- Mg2RhGe (P6_3/mmc, no. 194): r²SCAN formation energy from the elements -0.5 eV per atom
- NiIr2O6 (P321, no. 150): r2SCAN+U formation energy from the elements -1.0 eV per atom
- Mg3RhAl3Si2 (P-62m, no. 189): r²SCAN formation energy from the elements -0.4 eV per atom
- Ac2MgZrO6 (P2_1/c, no. 14): r²SCAN formation energy from the elements -3.6 eV per atom
- BaInBi (Pnma, no. 62): r2SCAN+rVV10 formation energy from the elements -0.7 eV per atom
- Co8Al (I4/mmm, no. 139): r²SCAN formation energy from the elements -0.1 eV per atom
- In5Ga5Sn (P-6m2, no. 187): r²SCAN formation energy from the elements 0.1 eV per atom
- BaCr2Nb2O11 (C2, no. 5): r2SCAN+U formation energy from the elements -2.5 eV per atom
- CsSm2AgS4 (Cmcm, no. 63): r2SCAN+rVV10 formation energy from the elements -1.9 eV per atom
- ScAuP2 (P4/nmm, no. 129): r²SCAN formation energy from the elements -0.6 eV per atom
- MgNbNiIr (F-43m): r²SCAN formation energy from the elements -0.4 eV per atom
- CsCaNdBr6 (P-31c, no. 163): r2SCAN+rVV10 formation energy from the elements -2.2 eV per atom